CaBiCuSe3 (P2_1/m) | r2SCAN + SOC | valence-band spin splitting: 0.00 meV | valence-band spin-splitting constant: 0.00 eV Å | conduction-electron spin splitting: 0.00 meV | spin-splitting parameter α of the conduction band: 0.00 eV Å
ZnInAlTe2Se2 (C2) | r2SCAN + SOC | valence-band spin splitting: 5 meV | valence-band spin-splitting constant: 0.45 eV Å | conduction-electron spin splitting: 0.00 meV | spin-splitting parameter α of the conduction band: 0.11 eV Å
rubidium tetrafluoroaluminate (Pmmn) | r2SCAN + SOC | valence-band spin splitting: 0.00 meV | valence-band spin-splitting constant: 0.00 eV Å | conduction-electron spin splitting: 0.00 meV | spin-splitting parameter α of the conduction band: 0.00 eV Å
Ba2Cu2ZrS5 (C2/m) | r2SCAN + SOC | valence-band spin splitting: 0.00 meV | valence-band spin-splitting constant: 0.00 eV Å | conduction-electron spin splitting: 0.00 meV | spin-splitting parameter α of the conduction band: 0.00 eV Å
LiTlCaF6 (P42nm) | r2SCAN + SOC | valence-band spin splitting: 14 meV | valence-band spin-splitting constant: 0.13 eV Å | conduction-electron spin splitting: 0.00 meV
C28H36S2 (P-1) | r2SCAN + SOC | valence-band spin splitting: 0.00 meV | valence-band spin-splitting constant: 0.00 eV Å | conduction-electron spin splitting: 0.00 meV | spin-splitting parameter α of the conduction band: 0.00 eV Å
InAlS3 (Cmc21) | r2SCAN + SOC | valence-band spin splitting: 11 meV | conduction-electron spin splitting: 0.00 meV
C17H13FO2 (P-1) | r2SCAN + SOC | valence-band spin splitting: 0.00 meV | valence-band spin-splitting constant: 0.00 eV Å | conduction-electron spin splitting: 0.00 meV | spin-splitting parameter α of the conduction band: 0.00 eV Å
LiGaSnSe4 (I-4) | r2SCAN + SOC | valence-band spin splitting: 31 meV | conduction-electron spin splitting: 0.00 meV
Cs4Ga2Se5 (P-1) | r2SCAN + SOC | valence-band spin splitting: 0.00 meV | valence-band spin-splitting constant: 0.00 eV Å | conduction-electron spin splitting: 0.00 meV | spin-splitting parameter α of the conduction band: 0.00 eV Å
RbBiBe2F8 (R32) | r2SCAN + SOC | valence-band spin splitting: 0.00 meV | conduction-electron spin splitting: 15 meV | spin-splitting parameter α of the conduction band: 0.06 eV Å
Sr3Ca2(PO4)3F (P1) | r2SCAN + SOC | valence-band spin splitting: 3 meV | conduction-electron spin splitting: 0.00 meV
Rb2AcBiSe4 (P2/m) | r2SCAN + SOC | valence-band spin splitting: 0.00 meV | valence-band spin-splitting constant: 0.00 eV Å | conduction-electron spin splitting: 0.00 meV | spin-splitting parameter α of the conduction band: 0.00 eV Å
SrAgSbS3 (P21/m) | r2SCAN + SOC | valence-band spin splitting: 0.00 meV | valence-band spin-splitting constant: 0.00 eV Å | conduction-electron spin splitting: 0.00 meV | spin-splitting parameter α of the conduction band: 0.00 eV Å
Na3Al(HPO4)(PO4)(OH) (C2/m) | r2SCAN + SOC | valence-band spin splitting: 0.00 meV | valence-band spin-splitting constant: 0.00 eV Å | conduction-electron spin splitting: 0.00 meV | spin-splitting parameter α of the conduction band: 0.00 eV Å
FrHgCl2 (I4mm) | r2SCAN + SOC | valence-band spin splitting: 74 meV | conduction-electron spin splitting: 41 meV | spin-splitting parameter α of the conduction band: 0.31 eV Å
Cs2LiCl3 (C2/c) | r2SCAN + SOC | valence-band spin splitting: 0.00 meV | valence-band spin-splitting constant: 0.00 eV Å | conduction-electron spin splitting: 0.00 meV | spin-splitting parameter α of the conduction band: 0.00 eV Å
Pd2Se3 (Pmmn) | r2SCAN + SOC | valence-band spin splitting: 0.00 meV | valence-band spin-splitting constant: 0.00 eV Å | conduction-electron spin splitting: 0.00 meV | spin-splitting parameter α of the conduction band: 0.00 eV Å
MgBr6 (P-1) | r2SCAN + SOC | valence-band spin splitting: 0.00 meV | valence-band spin-splitting constant: 0.00 eV Å | conduction-electron spin splitting: 0.00 meV | spin-splitting parameter α of the conduction band: 0.00 eV Å
Ba2GeTe4 (Ama2) | r2SCAN + SOC | valence-band spin splitting: 0.00 meV | conduction-electron spin splitting: 0.00 meV
Re4O9Cl8 (P-1) | r2SCAN + SOC | valence-band spin splitting: 0.00 meV | valence-band spin-splitting constant: 0.00 eV Å | conduction-electron spin splitting: 0.00 meV | spin-splitting parameter α of the conduction band: 0.00 eV Å
Th(HPO3)2 (P-3m1) | r2SCAN + SOC | valence-band spin splitting: 0.00 meV | valence-band spin-splitting constant: 0.00 eV Å | conduction-electron spin splitting: 0.00 meV | spin-splitting parameter α of the conduction band: 0.00 eV Å
AlCl3·6H2O (R-3c) | r2SCAN + SOC | valence-band spin splitting: 0.00 meV | valence-band spin-splitting constant: 0.00 eV Å | conduction-electron spin splitting: 0.00 meV | spin-splitting parameter α of the conduction band: 0.00 eV Å
KZnB3O6 (P-1) | r2SCAN + SOC | valence-band spin splitting: 0.00 meV | valence-band spin-splitting constant: 0.00 eV Å | conduction-electron spin splitting: 0.00 meV | spin-splitting parameter α of the conduction band: 0.00 eV Å